First-principles data

clean (001)-oriented monoclinic HfO₂ surface, surface Hf atom (bonded to 6 O; 0.8 Å below the adsorbate-free surface's top heavy atom) beside intact adsorbed C2H4, coverage 0.95 per nm² by r2SCAN+rVV10 (remark: the surface is metastable, as it has a lower form; a bond of the surface opens) -> distance from Hf to its nearest bonded O neighbour 2.03 angstrom, maximum Hf–O bond length 2.22 angstrom